Within DFT-r2SCAN, amorphous Ta₄₀W₃₅Si₂₅ with one W atom replaced by Zn (averaged over the different sites) (remark: not checked against measurements; a learned potential made the glass; only 1 site gave a value; sites were chosen for an easy hop of the host's atom) is found to have a binding energy to a neighbouring W vacancy (positive if they attract) of 0.17 eV, a barrier to hop into a neighbouring W vacancy of 1.89 eV and an activation energy of the vacancy hop relative to W's own (barrier difference less binding) of -1.05 eV. Within PBEsol on r²SCAN geometries, amorphous W₂C with one W atom replaced by Sb (averaged over the different sites) (remark: not checked against measurements; a learned potential made the glass; some hops differ from the host atom's; only 2 sites gave a value; sites were chosen for an easy hop of the host's atom) is found to have a binding energy to a neighbouring W vacancy (positive if they attract) of 0.10 eV.